Calculated properties

When Ni1 Pt2 in Cmcm, #63 is calculated with r2SCAN, the average Ni Bader charge is 0.49 e and the average Pt Bader charge is -0.24 e. When S2 Se4 Ta2 Ti1 in P3m1, #156 is calculated with r²SCAN+rVV10, the average Ti Bader charge is 1.80 e, the average Ta Bader charge is 1.64 e, the average Se Bader charge is -0.80 e and the average S Bader charge is -0.92 e. When Au1 Fr1 O2 in Cmcm, #63 is calculated with r²SCAN+rVV10, the average Fr Bader charge is 0.89 e, the average Au Bader charge is 1.05 e and the average O Bader charge is -0.97 e. We ran r²SCAN+U on Ag1 Au1 Ni2 O4 in P-6m2, #187 and found that its average Ag Bader charge is 0.57 e, its average Ni Bader charge is 1.42 e, its average Au Bader charge is 0.58 e and its average O Bader charge is -1.00 e. We ran r2SCAN on YWN3 in Cmcm and found that its average Y Bader charge is 2.15 e, its average W Bader charge is 2.45 e and its average N Bader charge is -1.53 e. When Cs1 O12 Se2 V3 in P6_3, #173 is calculated with r2SCAN, the average Cs Bader charge is 0.93 e, the average V Bader charge is 2.32 e, the average Se Bader charge is 2.15 e and the average O Bader charge is -1.01 e. We ran r²SCAN+U on Na1 O8 Pu1 Se1 W1 in I-4, #82 and found that its average Na Bader charge is 0.91 e, its average Pu Bader charge is 2.30 e, its average W Bader charge is 3.06 e, its average Se Bader charge is 2.99 e and its average O Bader charge is -1.16 e. We ran r2SCAN on O12 Te3 Tl2 V1 in R-3m, #166 and found that its average Tl Bader charge is 0.88 e, its average V Bader charge is 2.28 e, its average Te Bader charge is 3.48 e and its average O Bader charge is -1.21 e.